Relaxed structures from a DFT study of Cd on Si's site at the perfect screw dislocation in Si (Fd-3m)

They can include metastable forms and reference structures, such as a clean host or a free molecule. Learned potentials proposed many of the starting structures, and made any amorphous part.

The defect in the dipole's cell (CdSi575), relaxed in r2SCAN:
576
Lattice="20.3435 -18.8596 1.9249 19.8426 18.8596 -1.9245 0 0 15.3992" pbc="T T T"
Si 28.891 9.815 -0.953
Si 13.283 8.967 -0.696
Si 26.659 9.068 -0.731
Si 13.279 6.611 -0.629
Si 15.503 9.775 -0.554
Si 24.411 13.01 -0.573
Si 17.764 5.876 -0.461
Si 24.443 5.921 -0.529
Si 19.973 9.039 -0.493
Si 22.195 9.844 -0.534
Si 15.5 12.133 -0.523
Si 22.188 12.203 -0.483
Si 19.983 6.682 -0.45
Si 17.719 12.935 -0.444
Si 17.793 3.522 -0.321
Si 17.696 15.29 -0.313
Si 19.908 16.105 -0.29
Si 13.57 -0.454 0.048
Si 15.735 0.362 -0.03
Si 32.416 0.425 -0.001
Si 39.05 0.386 0.01
Si 19.844 18.457 -0.044
Si 5.595 0.441 0.082
Si 24.643 -3.505 0.395
Si 13.503 -2.812 0.359
Si 5.487 2.785 0.359
Si 34.551 3.51 0.405
Si 26.864 -2.701 0.54
Si 28.82 0.561 0.527
Si 11.318 -3.702 0.644
Si 32.335 2.725 0.561
Si 7.718 3.508 0.608
Si 11.306 -6.021 0.72
Si 7.711 5.883 0.702
Si 29.142 -6.667 0.834
Si 30.017 6.67 0.851
Si 30.021 9.03 0.924
Si 9.054 -6.686 1.046
Si 9.926 6.651 1.048
Si 9.926 9.015 0.967
Si 31.358 -5.891 1.17
Si 27.768 5.997 1.173
Si 12.161 9.761 1.184
Si 25.545 9.851 1.239
Si 31.34 -3.505 1.256
Si 12.205 2.677 1.348
Si 27.754 3.669 1.26
Si 14.411 5.842 1.341
Si 25.544 12.215 1.302
Si 6.762 -2.664 1.379
Si 16.633 6.645 1.438
Si 23.325 6.706 1.405
Si 16.626 9.002 1.387
Si 23.318 9.064 1.374
Si 18.847 9.806 1.431
Si 14.379 12.918 1.39
Si 4.543 -3.486 1.501
Si 33.576 -2.784 1.522
Si 25.569 2.785 1.535
Si 14.426 3.484 1.49
Si 21.105 5.903 1.482
Si 18.838 12.161 1.474
Si 21.056 12.968 1.465
Si 10.286 -0.55 1.603
Si 18.916 2.735 1.637
Si 21.128 3.546 1.614
Si 21.028 15.322 1.605
Si 25.518 0.424 1.841
Si 23.345 -0.386 1.916
Si 33.509 -0.436 1.854
Si 2.193 0.416 1.907
Si 12.405 0.353 1.882
Si 18.988 0.385 1.899
Si 35.728 0.366 1.939
Si 16.782 -0.432 1.952
Si 6.677 -0.34 2.028
Si 19.155 -16.122 2.184
Si 21.368 -15.306 2.204
Si 21.277 -3.539 2.208
Si 16.832 -2.785 2.184
Si 21.347 -12.951 2.334
Si 19.09 -6.696 2.338
Si 21.307 -5.893 2.348
Si 14.619 -3.589 2.289
Si 23.487 -2.727 2.254
Si 35.664 2.712 2.277
Si 4.361 3.574 2.285
Si 16.895 -12.204 2.377
Si 23.566 -12.148 2.408
Si 16.882 -9.85 2.426
Si 23.565 -9.79 2.439
Si 19.102 -9.051 2.382
Si 14.631 -5.944 2.42
Si 14.674 -12.996 2.473
Si 25.789 -6.628 2.511
Si 10.153 -2.773 2.512
Si 12.414 -9.09 2.625
Si 25.785 -8.983 2.576
Si 12.416 -6.742 2.631
Si 28.04 -3.492 2.578
Si 31.16 3.518 2.588
Si 28.026 -5.861 2.699
Si 8.814 2.867 2.655
Si 31.154 5.874 2.713
Si 8.711 0.561 2.932
Si 28.892 9.831 2.904
Si 7.933 -5.866 3.037
Si 28.776 0.612 2.96
Si 11.06 5.847 3.04
Si 32.509 -6.746 3.095
Si 28.908 2.918 3.13
Si 26.66 9.078 3.143
Si 7.945 -3.497 3.156
Si 30.246 -2.756 3.208
Si 11.063 3.481 3.182
Si 13.286 6.629 3.225
Si 26.658 6.722 3.154
Si 13.281 8.989 3.155
Si 24.438 5.931 3.328
Si 15.505 9.781 3.295
Si 22.192 9.838 3.314
Si 15.499 12.138 3.325
Si 24.407 12.999 3.266
Si 34.705 -3.583 3.441
Si 17.757 5.869 3.386
Si 19.977 6.677 3.396
Si 19.97 9.033 3.355
Si 22.185 12.195 3.365
Si 17.718 12.939 3.406
Si 3.394 -2.718 3.483
Si 15.565 2.697 3.473
Si 17.781 3.513 3.525
Si 24.452 3.575 3.454
Si 17.695 15.295 3.539
Si 36.922 -2.783 3.553
Si 22.242 2.767 3.562
Si 19.906 16.107 3.565
Si 3.242 -0.378 3.82
Si 36.894 -0.43 3.805
Si 26.738 -0.337 3.75
Si 15.607 0.355 3.827
Si 22.285 0.417 3.823
Si 39.095 0.386 3.846
Si 19.847 18.457 3.835
Si 13.381 -0.459 3.93
Si 20.097 -0.403 3.853
Si 5.407 0.436 3.898
Si 32.508 0.371 3.882
Si 22.494 -16.094 4.102
Si 18.038 -15.34 4.146
Si 17.949 -3.569 4.125
Si 20.159 -2.754 4.102
Si 24.634 -3.488 4.241
Si 13.49 -2.803 4.208
Si 30.395 -0.548 4.168
Si 5.473 2.794 4.21
Si 18.011 -12.983 4.281
Si 24.688 -12.932 4.335
Si 20.231 -12.178 4.27
Si 20.222 -9.821 4.309
Si 15.755 -6.723 4.333
Si 22.437 -6.658 4.298
Si 17.973 -5.923 4.257
Si 34.526 3.494 4.262
Si 13.545 -12.229 4.444
Si 15.76 -9.078 4.367
Si 22.444 -9.017 4.35
Si 24.659 -5.85 4.392
Si 26.854 -2.669 4.36
Si 32.303 2.693 4.411
Si 26.911 -12.151 4.505
Si 13.541 -9.879 4.507
Si 26.911 -9.796 4.517
Si 11.258 -3.525 4.459
Si 7.658 3.683 4.494
Si 11.265 -5.9 4.556
Si 7.67 6.002 4.567
Si 29.148 -6.687 4.686
Si 30.016 6.669 4.701
Si 29.14 -9.045 4.761
Si 9.93 9.021 4.816
Si 30.019 9.028 4.773
Si 9.049 -6.666 4.904
Si 9.923 6.664 4.892
Si 31.401 -6.021 5.004
Si 27.791 5.923 5.045
Si 31.412 -3.699 5.07
Si 27.792 3.564 5.143
Si 12.163 9.762 5.055
Si 25.53 9.875 5.09
Si 6.77 -2.696 5.201
Si 12.215 2.648 5.227
Si 14.411 5.83 5.191
Si 16.626 9.001 5.237
Si 23.312 9.067 5.225
Si 25.529 12.228 5.156
Si 14.384 12.911 5.247
Si 4.548 -3.503 5.34
Si 14.435 3.468 5.345
Si 21.097 5.907 5.332
Si 16.633 6.641 5.289
Si 23.315 6.71 5.257
Si 18.849 9.805 5.281
Si 18.841 12.163 5.323
Si 21.062 12.971 5.315
Si 33.596 -2.807 5.376
Si 25.572 2.794 5.385
Si 8.69 0.531 5.453
Si 18.907 2.737 5.485
Si 21.117 3.552 5.464
Si 21.035 15.327 5.454
Si 6.569 -0.372 5.734
Si 33.665 -0.449 5.711
Si 18.967 0.386 5.729
Si 25.64 0.446 5.666
Si 16.778 -0.434 5.757
Si 23.43 -0.373 5.761
Si 2.206 0.414 5.809
Si 35.833 0.363 5.781
Si 12.303 0.323 5.877
Si 19.17 -16.123 6.031
Si 16.824 -2.784 6.026
Si 21.381 -15.313 6.051
Si 14.614 -3.592 6.135
Si 21.284 -3.531 6.06
Si 23.497 -2.716 6.109
Si 35.679 2.703 6.116
Si 4.36 3.573 6.141
Si 21.356 -12.958 6.183
Si 16.886 -12.209 6.23
Si 19.1 -9.05 6.234
Si 19.092 -6.694 6.191
Si 21.31 -5.887 6.199
Si 14.665 -13.009 6.332
Si 23.574 -12.155 6.258
Si 16.879 -9.852 6.278
Si 23.566 -9.8 6.288
Si 14.631 -5.946 6.262
Si 12.408 -9.082 6.45
Si 25.792 -9.018 6.419
Si 12.408 -6.727 6.435
Si 25.785 -6.656 6.353
Si 28.005 -3.509 6.396
Si 8.822 2.753 6.361
Si 31.124 3.49 6.446
Si 28.01 -5.875 6.539
Si 10.163 -2.882 6.506
Si 31.135 5.858 6.562
Si 30.365 -0.586 6.667
Si 10.268 -0.577 6.782
Si 28.889 9.823 6.751
Si 7.916 -5.861 6.897
Si 30.255 -2.897 6.912
Si 11.043 5.844 6.884
Si 32.512 -6.748 6.981
Si 7.915 -3.496 7.035
Si 11.03 3.477 7.004
Si 26.645 6.745 6.971
Si 13.286 8.961 7.003
Si 26.652 9.089 6.975
Si 28.903 2.787 7.059
Si 13.281 6.606 7.071
Si 15.503 9.773 7.147
Si 24.411 13.008 7.13
Si 17.765 5.877 7.24
Si 24.435 5.932 7.174
Si 19.973 9.039 7.209
Si 22.195 9.844 7.168
Si 15.5 12.132 7.18
Si 22.188 12.203 7.219
Si 34.714 -3.594 7.298
Si 3.411 -2.721 7.329
Si 15.583 2.706 7.334
Si 24.448 3.578 7.304
Si 19.983 6.682 7.252
Si 17.719 12.934 7.258
Si 36.923 -2.785 7.41
Si 22.237 2.769 7.406
Si 17.793 3.523 7.382
Si 17.693 15.289 7.393
Si 19.905 16.104 7.414
Si 32.395 0.321 7.582
Si 22.273 0.416 7.64
Si 13.572 -0.451 7.75
Si 3.37 -0.378 7.687
Si 20.072 -0.402 7.688
Si 26.632 -0.378 7.683
Si 36.893 -0.436 7.682
Si 15.738 0.365 7.673
Si 39.076 0.387 7.709
Si 19.841 18.455 7.667
Si 5.595 0.44 7.784
Si 20.152 -2.753 7.949
Si 28.74 0.558 7.899
Si 22.492 -16.092 7.964
Si 18.045 -15.338 7.989
Si 17.941 -3.564 7.972
Si 18.016 -12.984 8.127
Si 20.233 -12.179 8.115
Si 22.435 -6.665 8.146
Si 17.965 -5.92 8.106
Si 24.635 -3.508 8.088
Si 13.504 -2.81 8.06
Si 5.486 2.784 8.059
Si 34.525 3.47 8.095
Si 24.691 -12.932 8.195
Si 20.223 -9.824 8.157
Si 15.752 -9.08 8.218
Si 22.443 -9.021 8.197
Si 15.746 -6.723 8.184
Si 24.657 -5.866 8.236
Si 26.853 -2.7 8.22
Si 32.304 2.648 8.221
Si 13.526 -12.226 8.294
Si 11.319 -3.699 8.345
Si 7.718 3.507 8.308
Si 26.905 -12.133 8.403
Si 13.524 -9.862 8.353
Si 26.907 -9.784 8.393
Si 11.306 -6.017 8.421
Si 7.711 5.881 8.402
Si 29.144 -6.682 8.528
Si 29.143 -9.043 8.611
Si 30.015 6.674 8.553
Si 30.022 9.033 8.625
Si 9.054 -6.68 8.748
Si 9.925 6.649 8.748
Si 9.924 9.013 8.666
Si 31.372 -5.941 8.855
Si 31.372 -3.584 8.921
Si 27.754 3.692 8.949
Si 27.763 6.01 8.874
Si 12.162 9.75 8.886
Si 25.545 9.854 8.95
Si 12.204 2.678 9.05
Si 14.41 5.844 9.045
Si 25.544 12.217 9.008
Si 6.761 -2.665 9.081
Si 16.633 6.646 9.139
Si 23.325 6.709 9.112
Si 16.625 9.002 9.089
Si 23.318 9.066 9.077
Si 18.846 9.806 9.133
Si 14.374 12.915 9.094
Si 4.543 -3.488 9.204
Si 33.585 -2.807 9.22
Si 25.57 2.794 9.229
Si 14.426 3.486 9.193
Si 21.106 5.904 9.186
Si 18.836 12.162 9.177
Si 21.055 12.967 9.167
Si 10.286 -0.548 9.304
Si 18.919 2.736 9.341
Si 21.131 3.548 9.322
Si 21.025 15.322 9.308
Si 33.516 -0.457 9.503
Si 25.496 0.434 9.535
Si 23.332 -0.382 9.616
Si 2.191 0.414 9.614
Si 12.405 0.355 9.584
Si 18.991 0.386 9.611
Si 35.728 0.358 9.605
Si 16.784 -0.431 9.658
Si 6.676 -0.34 9.73
Si 19.162 -16.122 9.884
Si 21.372 -15.306 9.904
Si 21.276 -3.541 9.906
Si 16.833 -2.784 9.886
Si 21.349 -12.952 10.034
Si 19.087 -6.701 10.037
Si 21.305 -5.895 10.046
Si 14.62 -3.588 9.99
Si 23.486 -2.725 9.95
Si 35.66 2.701 9.968
Si 4.361 3.573 9.986
Si 16.882 -12.22 10.075
Si 23.566 -12.15 10.107
Si 16.875 -9.862 10.125
Si 23.564 -9.794 10.138
Si 19.097 -9.058 10.081
Si 14.632 -5.943 10.121
Si 14.658 -13.025 10.168
Si 25.785 -6.637 10.206
Si 10.154 -2.771 10.213
Si 12.414 -9.088 10.326
Si 25.783 -8.99 10.274
Si 12.417 -6.74 10.332
Si 28.029 -3.512 10.252
Si 31.157 3.483 10.263
Si 28.02 -5.875 10.388
Si 28.789 0.565 10.363
Si 8.813 2.868 10.355
Si 31.154 5.848 10.401
Si 8.71 0.562 10.633
Si 28.894 9.829 10.605
Si 7.933 -5.864 10.74
Si 11.059 5.849 10.742
Si 32.509 -6.761 10.795
Si 30.256 -2.83 10.823
Si 28.916 2.852 10.776
Si 7.945 -3.496 10.857
Si 11.061 3.483 10.883
Si 13.284 6.633 10.929
Si 26.669 6.709 10.867
Si 13.277 8.995 10.863
Si 26.665 9.069 10.851
Si 24.445 5.929 11.032
Si 15.503 9.782 10.997
Si 22.192 9.838 11.016
Si 15.494 12.138 11.029
Si 24.407 13 10.97
Si 17.758 5.869 11.088
Si 19.977 6.677 11.099
Si 19.97 9.033 11.057
Si 22.186 12.196 11.066
Si 17.713 12.941 11.108
Si 34.693 -3.586 11.154
Si 3.392 -2.719 11.186
Si 15.566 2.698 11.175
Si 17.782 3.513 11.227
Si 24.467 3.574 11.159
Si 17.687 15.298 11.242
Si 36.909 -2.785 11.258
Si 22.255 2.766 11.267
Si 19.9 16.108 11.266
Si 26.796 -0.339 11.388
Si 30.39 -0.596 11.52
Si 3.24 -0.378 11.525
Si 36.849 -0.433 11.508
Si 15.607 0.356 11.531
Si 22.309 0.416 11.54
Si 32.497 0.353 11.518
Si 19.828 18.458 11.536
Si 13.381 -0.459 11.631
Si 20.114 -0.401 11.564
Si 5.406 0.436 11.601
Si 39.063 0.382 11.55
Si 22.494 -16.095 11.804
Si 18.032 -15.345 11.841
Si 17.954 -3.569 11.826
Si 20.165 -2.754 11.804
Si 24.64 -3.49 11.931
Si 13.49 -2.803 11.909
Si 5.473 2.795 11.911
Si 18.008 -12.989 11.979
Si 24.687 -12.933 12.035
Si 20.228 -12.181 11.968
Si 20.22 -9.823 12.008
Si 22.442 -9.019 12.049
Si 15.756 -6.726 12.033
Si 22.436 -6.66 11.995
Si 17.974 -5.924 11.956
Si 26.86 -2.67 12.036
Si 34.518 3.483 11.953
Si 13.54 -12.241 12.139
Si 15.758 -9.083 12.066
Si 24.658 -5.854 12.086
Si 32.298 2.67 12.094
Si 26.91 -12.153 12.205
Si 13.54 -9.888 12.203
Si 26.908 -9.798 12.216
Si 11.258 -3.525 12.159
Si 7.658 3.685 12.195
Si 11.266 -5.9 12.256
Si 7.67 6.004 12.268
Si 29.141 -6.685 12.383
Si 30.025 6.65 12.394
Si 29.137 -9.045 12.46
Si 9.928 9.028 12.518
Si 30.021 9.014 12.469
Si 9.05 -6.667 12.605
Si 9.922 6.669 12.593
Si 31.395 -6.024 12.698
Si 27.817 5.864 12.741
Si 31.383 -3.7 12.751
Si 27.835 3.478 12.844
Si 12.156 9.781 12.762
Si 25.533 9.87 12.792
Si 6.771 -2.695 12.901
Si 12.214 2.648 12.927
Si 14.41 5.831 12.892
Si 16.626 9.001 12.936
Si 23.314 9.064 12.926
Si 25.531 12.225 12.857
Si 14.377 12.918 12.949
Si 4.549 -3.502 13.041
Si 14.434 3.469 13.045
Si 21.1 5.905 13.033
Si 16.631 6.641 12.989
Si 23.319 6.707 12.959
Si 18.848 9.806 12.981
Si 18.841 12.164 13.022
Si 21.061 12.972 13.014
Si 33.563 -2.805 13.086
Si 25.596 2.779 13.085
Si 8.69 0.532 13.153
Si 18.911 2.736 13.185
Si 21.124 3.55 13.164
Si 21.036 15.329 13.152
Si 6.571 -0.372 13.434
Si 33.563 -0.446 13.428
Si 18.973 0.384 13.431
Si 25.743 0.438 13.361
Si 16.782 -0.435 13.457
Si 23.502 -0.373 13.466
Si 2.193 0.415 13.509
Si 35.763 0.356 13.492
Si 12.3 0.323 13.577
Si 19.16 -16.127 13.73
Si 21.373 -15.318 13.75
Si 16.826 -2.785 13.725
Si 14.615 -3.594 13.834
Si 21.296 -3.529 13.76
Si 23.515 -2.717 13.808
Si 35.664 2.704 13.817
Si 4.357 3.573 13.841
Si 21.35 -12.963 13.881
Si 16.882 -12.213 13.927
Si 19.1 -9.051 13.933
Si 19.095 -6.694 13.891
Si 21.315 -5.886 13.899
Si 14.661 -13.018 14.027
Si 23.569 -12.161 13.957
Si 16.878 -9.855 13.977
Si 23.559 -9.807 13.988
Si 14.631 -5.948 13.961
Si 12.408 -9.089 14.147
Si 25.784 -9.03 14.119
Si 12.408 -6.732 14.133
Si 25.768 -6.673 14.051
Si 27.96 -3.537 14.089
Cd 30.23 -0.473 14.088
Si 8.822 2.754 14.061
Si 31.141 3.474 14.15
Si 27.989 -5.897 14.24
Si 10.163 -2.883 14.205
Si 31.14 5.847 14.261
Si 10.266 -0.578 14.482
Si 7.917 -5.862 14.596
Si 30.189 -3.005 14.602
Si 11.042 5.846 14.583
Si 32.498 -6.721 14.691
Si 7.915 -3.497 14.734
Si 11.03 3.478 14.703
Si 26.66 6.716 14.66
Si 28.946 2.725 14.804
Si 34.696 -3.587 15
Si 3.411 -2.719 15.027
Si 15.583 2.704 15.031
Si 24.46 3.565 15
Si 36.91 -2.782 15.113
Si 22.246 2.764 15.104
Si 22.303 0.41 15.331
Si 3.37 -0.376 15.382
Si 20.091 -0.403 15.383
Si 26.74 -0.369 15.421
Si 36.855 -0.432 15.387
Si 20.158 -2.753 15.647
Si 22.488 -16.092 15.663
Si 18.035 -15.343 15.688
Si 17.945 -3.564 15.671
Si 18.012 -12.986 15.826
Si 20.23 -12.181 15.813
Si 22.437 -6.664 15.848
Si 17.967 -5.92 15.805
Si 24.69 -12.93 15.895
Si 20.222 -9.825 15.856
Si 15.753 -9.08 15.917
Si 22.443 -9.021 15.897
Si 15.747 -6.723 15.883
Si 24.66 -5.865 15.938
Si 13.529 -12.229 15.992
Si 26.905 -12.13 16.104
Si 13.524 -9.865 16.051
Si 26.908 -9.779 16.095
Si 29.144 -9.033 16.315
